First-principles data

- RbSrRhF6 [P312]: AM05 (remark: doubtful) m<sub>e</sub>* 4.40 m_e
- As1 Be1 Li1 [P6<sub>3</sub>mc]: r2SCAN m<sub>e</sub>* 0.40 m_e
- Al4 Cd1 S1 Sb4 [R3m]: TASK m<sub>e</sub>* 0.25 m_e
- AuSbS2 [P-1]: r2SCAN m<sub>e</sub>* 0.38 m_e
- Cs2 Ge1 P2 [Ibam]: r2SCAN+SOC m<sub>e</sub>* 0.88 m_e
- Cd1 Mg2 Se2 Te1 [Cc]: PBEsol m<sub>e</sub>* 0.15 m_e
- Ge3 S2 Se2 Sn2 Te1 [Cm]: r2SCAN m<sub>e</sub>* 0.25 m_e
- Ga1 In4 Sb3 Te3 [Pmm2]: r2SCAN (remark: doubtful: the gap is so narrow that the bands may be inverted) m<sub>e</sub>* 0.06 m_e
- K2Cd2SnTe4 [C2/m]: PBEsol m<sub>e</sub>* 0.26 m_e
- Au2 Cl2 Cs1 F4 Rb1 [Cm]: PBEsol+D3(BJ) m<sub>e</sub>* 3.89 m_e
- S2 Se3 Sr6 Te1 [C2/m]: r2SCAN (remark: doubtful) m<sub>e</sub>* 0.40 m_e
- Al3 As1 P2 [Imm2]: MVS (remark: doubtful) m<sub>e</sub>* 0.32 m_e
- C1 Si9 [I-4]: PBEsol m<sub>e</sub>* 0.26 m_e
- Ca2 Cd1 Te3 [P-3m1]: PBEsol m<sub>e</sub>* 0.34 m_e
- SrAl2O4 [P21/m]: HSE06 (remark: doubtful) m<sub>e</sub>* 1.15 m_e
- Au1 F4 Li1 [I4/mcm]: optB88-vdW (remark: doubtful) m<sub>e</sub>* 1.85 m_e
- H6 Pd1 Sr1 [R-3m]: r2SCAN m<sub>e</sub>* 0.37 m_e
- Au1 Br4 K5 [C2/m]: PBEsol (remark: doubtful) m<sub>e</sub>* 0.54 m_e
- Lu2TaNbO8 [P2]: r2SCAN+D3(BJ) m<sub>e</sub>* 4.28 m_e
- Cd4 S1 Se1 Te2 [I-42m]: HSE06 m<sub>e</sub>* 0.11 m_e
- RbCa2Cl5 [Immm]: PBEsol m<sub>e</sub>* 0.90 m_e
- ordered Mg<sub>0.75</sub>Cd<sub>0.25</sub>O [P3m1]: rMS-RPBEl m<sub>e</sub>* 0.35 m_e
- As1 In1 S4 [I-4]: mBJ m<sub>e</sub>* 1.11 m_e
- Nb2 O6 Pb1 [C2/m]: vdW-DF2 m<sub>e</sub>* 1.15 m_e
- ordered Rb<sub>0.5</sub>Li<sub>0.5</sub>Cl [P4/nmm]: r2SCAN m<sub>e</sub>* 0.44 m_e
- As1 B4 P3 [Cm]: r2SCAN m<sub>e</sub>* 0.34 m_e
- As1 Ca2 P1 Rb2 [P4mm]: LDA m<sub>e</sub>* 0.25 m_e
- Cd1 Li2 Rb2 Se4 Zn1 [C222]: AM05 m<sub>e</sub>* 0.19 m_e
- Al1 H1 Sn1 Sr1 [P3m1]: PBEsol+D3(BJ) m<sub>e</sub>* 0.32 m_e
- CsGeSbBr6 [P312]: mTASK m<sub>e</sub>* 1.31 m_e
- Hg1 Mg1 P4 Pb1 Sn1 [I-4]: r2SCAN m<sub>e</sub>* 0.05 m_e
- Cd2 K2 O1 Se2 [C2/m]: r2SCAN m<sub>e</sub>* 0.23 m_e